Computed values

Calculations on the reaction Mo(NMe2)4 → Mo(NMe2)3* + NMe2* (Mo(NMe2)4 = tetrakis(dimethylamido)molybdenum) at a full inhibitor layer of butanethiol (bound by BuSH → C4H9S* + ½ H2; 6.1 per nm²), less one molecule per cell, on clean W(110) (1.48 nm² supercell, gas pressure 10 Pa) with transition-state theory on optB88-vdW//r2SCAN+rVV10 (remark: not checked against measurements; from a constrained structure, not a true saddle; its electronic state is in doubt; the reference layer relaxed to a lower form; with estimated vibrations) yield a log10 of the rate constant of the reaction from the adsorbed state in s⁻¹ (250 °C) of -57.5.
With transition-state theory on optB88-vdW//r2SCAN+rVV10, we obtain for the reaction [C5H13O2Si]* + Ru(PhEt)(Et-chd) → [C5H13O2Si]Ru(PhEt)* + Et-chd (Ru(PhEt)(Et-chd) = (1-ethyl-1,4-cyclohexadiene)(ethylbenzene)ruthenium) at a full inhibitor layer of trimethoxy(propyl)silane (bound by Si(nPr)(OMe)3 + H* → SiC5H13O2* + CH4O; 2.8 per nm²) on amorphous SiO₂ surface bearing 4.1 OH groups per nm² (1.45 nm² supercell, gas pressure 10 Pa) (remark: not checked against measurements; from a constrained structure, not a true saddle; one patch of a glass that a learned potential made; the constraint may raise the top; the slab has a lower form; the true top may be higher; with estimated vibrations) a log10 of the rate constant of the reaction from the adsorbed state in s⁻¹ (250 °C) of -15.8.
Calculations on the reaction Mo(CO)6 → Mo(CO)5* + CO* at a full inhibitor layer of trimethoxy(propyl)silane (bound by Si(nPr)(OMe)3 → SiC5H13O2* + CH3O*; 1.7 per nm²) on bare TiN(100) (1.78 nm² cell, gas at 10 Pa) with transition-state theory on rev-vdW-DF2//r2SCAN+rVV10 (remark: not checked against measurements; an unconfirmed saddle; with estimated vibrations) yield a log10 of the rate constant of the reaction from the adsorbed state in s⁻¹ (250 °C) of 4.3.
Calculations on the reaction MoO2(acac)2 → MoO(acac)2* + O* (MoO2(acac)2 = bis(acetylacetonato)dioxomolybdenum) on clean Ru(0001) (1.57 nm² supercell, gas pressure 10 Pa) with transition-state theory on rev-vdW-DF2//r2SCAN+rVV10 (remark: this method missed its lab check on sticking probabilities; a bond of the adsorbed molecule is much longer than in the gas; an unconfirmed saddle; with estimated vibrations) yield a log10 of the rate constant of the reaction from the adsorbed state in s⁻¹ (250 °C) of 12.5.
Calculations on the reaction O-[C4H12NSi]* + Hf(NO3)4 → O-Hf(NO3)3* + [C4H12NSi]NO3 at a full inhibitor layer of bis(dimethylamino)dimethylsilane (bound by SiMe2(NMe2)2 + H* → SiC4H12N* + C2H7N; 1.7 per nm²) on amorphous HfO₂ surface bearing 6.7 OH groups per nm² (1.19 nm² supercell, gas pressure 10 Pa) with transition-state theory on rev-vdW-DF2//r2SCAN+rVV10 (remark: not checked against measurements; an unconfirmed saddle; one patch of a glass that a learned potential made; with estimated vibrations) yield a log10 of the rate constant of the reaction from the adsorbed state in s⁻¹ (250 °C) of -8.2.
Calculations on the reaction Ru(tmm)(CO)3 → Ru(tmm)(CO)2* + CO* (Ru(tmm)(CO)3 = tricarbonyl(trimethylenemethane)ruthenium) at a full inhibitor layer of 1-octanethiol (bound by OctSH → C8H17S* + ½ H2; 6.1 per nm²) on bare Cu(111) (1.48 nm² cell, gas at 10 Pa) with transition-state theory on optB88-vdW//r2SCAN+rVV10 (remark: not checked against measurements; a surface atom is drawn up, over an unknown barrier; an inhibitor lifts off the surface, over an unknown barrier; from a constrained structure, not a true saddle; includes a rearrangement of the surface; the inhibitors move aside, over an unknown barrier; with estimated vibrations) yield a log10 of the rate constant of the reaction from the adsorbed state in s⁻¹ (250 °C) of -34.5 and a log10 of the reaction probability per collision (250 °C) of -48.8.
With transition-state theory on rev-vdW-DF2//r2SCAN+rVV10, we obtain for the reaction AlCl3 → AlCl* + Cl* + Cl* at a full inhibitor layer of (dimethylamino)trimethylsilane (bound by SiMe3(NMe2) → SiC5H14N* + ½ H2; 2.0 per nm²) on clean Mo(110) (1.54 nm² supercell, gas pressure 10 Pa) (remark: not checked against measurements; a higher saddle may lie on the way; the inhibitors move aside, over an unknown barrier; with estimated vibrations) a log10 of the rate constant of the reaction from the adsorbed state in s⁻¹ (250 °C) of 12.3.
With transition-state theory on rev-vdW-DF2//r2SCAN+rVV10, we obtain for the reaction Hf(NMe2)4 → C8H23HfN4* + H* (by C-H scission; Hf(NMe2)4 = tetrakis(dimethylamido)hafnium) at a full inhibitor layer of butylphosphonic acid (bound by BuPO3H2 → PC4H10O3* + H*; 3.8 per nm²), less one molecule per cell, on bare C54-TiSi2(001) (1.57 nm² cell, gas at 10 Pa) (remark: not checked against measurements; the slab has a lower form; with estimated vibrations) a log10 of the rate constant of the reaction from the adsorbed state in s⁻¹ (250 °C) of -1.5.
With transition-state theory on rev-vdW-DF2//r2SCAN+rVV10, we obtain for the reaction Hf(NMe2)4 → Hf(NMe2)3* + NMe2* (Hf(NMe2)4 = tetrakis(dimethylamido)hafnium) at a full inhibitor layer of aniline (bound by aniline → C6H6N* + ½ H2; 2.0 per nm²), less one molecule per cell, on clean Co(0001) (1.47 nm² supercell, gas pressure 10 Pa) (remark: not checked against measurements; from a constrained structure, not a true saddle; the top may be a constrained point on the way into the layer; with estimated vibrations) a log10 of the rate constant of the reaction from the adsorbed state in s⁻¹ (250 °C) of 10.4 and a log10 of the reverse rate constant in s⁻¹ (250 °C) of 8.3.
Calculations on the reaction HfCl4 → HfCl3* + Cl* at a full inhibitor layer of butanethiol (bound by BuSH → C4H9S* + H*; 3.6 per nm²) on clean (111) face of CoSi₂ exposing a Si-Co-Si triple layer (1.10 nm² supercell, gas pressure 10 Pa) with transition-state theory on rev-vdW-DF2//r2SCAN+rVV10 (remark: not checked against measurements; an unconfirmed saddle; with estimated vibrations) yield a log10 of the rate constant of the reaction from the adsorbed state in s⁻¹ (250 °C) of 7.1.
Calculations on the reaction MoCl5 → MoCl4* + Cl* at a full inhibitor layer of aniline (bound by aniline + OH* → C6H6N* + H2O; 3.8 per nm²) on amorphous-like RuO₂ layer on Ru(0001) with 3.8 surface OH per nm² (modelling Ru's native oxide) (1.57 nm² supercell, gas pressure 10 Pa) with transition-state theory on rev-vdW-DF2//r2SCAN+rVV10 (remark: not checked against measurements; from a constrained structure, not a true saddle; its electronic state is in doubt; one patch of a glass that a learned potential made; the adsorbed precursor is ionized, so this holds only at about one per cell; the top may be a constrained point on the way into the layer; with estimated vibrations) yield a log10 of the rate constant of the reaction from the adsorbed state in s⁻¹ (400 °C) of 3.7.
Calculations on the reaction [C4H9S]* + MoO2Cl2 → Cl* + [C4H9S]MoO2Cl at a full inhibitor layer of butanethiol (bound by BuSH → C4H9S* + ½ H2; 7.0 per nm²) on bare Rh(111) (0.99 nm² cell, gas at 10 Pa) with transition-state theory on optB88-vdW//r2SCAN+rVV10 (remark: not checked against measurements; a lower path may exist; an inhibitor lifts off the surface, over an unknown barrier; from a constrained structure, not a true saddle; includes a rearrangement of the surface; its electronic state is in doubt; r2SCAN+rVV10's magnetism here may be an artefact; with estimated vibrations) yield a log10 of the rate constant of the reaction from the adsorbed state in s⁻¹ (400 °C) of -25.6.
With transition-state theory on ωB97M-V//r2SCAN+rVV10, we obtain for the reaction MoO2Br* + H2 → MoHOBr(OH)* on AlN(0001) (3 NH₂ + 1 NH₃ on every four surface Al atoms) with the surface product of N-H* + MoO₂Br₂ → N-MoO₂Br* + HBr (1.00 nm² supercell, gas pressure 10 Pa) (remark: not checked against measurements; the adsorbed and transition states count from slightly different forms of the surface; the polar slab has an unscreened field; the precursor's own reaction is doubtful; the reference surface relaxed to a lower form; with estimated vibrations) a log10 of the rate constant of the reaction from the adsorbed state in s⁻¹ (250 °C) of -3.9.
Calculations on the reaction [C2H3O2]* + MoO2Cl2 → Cl* + [C2H3O2]MoO2Cl* at a full inhibitor layer of acetic acid (bound by AcOH + OH* → C2H3O2* + H2O; 4.1 per nm²), less one molecule per cell, on a-MoO₃ with 4.1 OH/nm² (Mo native oxide model) (1.46 nm² supercell, gas pressure 10 Pa) with transition-state theory on rev-vdW-DF2//r2SCAN+rVV10 (remark: not checked against measurements; a structure isn't fully relaxed; from a constrained structure, not a true saddle; one patch of a glass that a learned potential made; the reference layer relaxed to a lower form; with estimated vibrations) yield a log10 of the rate constant of the reaction from the adsorbed state in s⁻¹ (400 °C) of 8.9.
Calculations on the reaction [C6H5N]H* + Zr(NMe2)4 → [C6H5N]Zr(NMe2)3* + HNMe2 (Zr(NMe2)4 = tetrakis(dimethylamido)zirconium) at a full inhibitor layer of aniline (bound by aniline + OH* → C6H6N* + H2O; 2.3 per nm²), less one molecule per cell, on m-ZrO₂(1̄11) hydroxylated with 4.5 bridging OH nm⁻² (1.33 nm² supercell, gas pressure 10 Pa) with transition-state theory on rev-vdW-DF2//r2SCAN+rVV10 (remark: not checked against measurements; with estimated vibrations) yield a log10 of the rate constant of the reaction from the adsorbed state in s⁻¹ (250 °C) of 1.8.
Calculations on the reaction C10H23Si* + H2 → C10H24Si + H* at a full inhibitor layer of (dimethylamino)dimethyl(octyl)silane (bound by SiMe2(nOct)(NMe2) + H* → SiC10H23* + C2H7N; 2.7 per nm²) on amorphous Al₂O₃ surface bearing 7.2 OH groups per nm² (1.11 nm² supercell, gas pressure 10 Pa) with transition-state theory on ωB97M-V//r2SCAN+rVV10 (remark: r2SCAN+rVV10 missed its lab check on layers' densities and losses; a lower path may exist; crowded by its periodic images; includes a surface proton's move; one patch of a glass that a learned potential made; other bonds change too; the slab has a lower form; with estimated vibrations) yield a log10 of the rate constant of the reaction from the adsorbed state in s⁻¹ (250 °C) of -12.9.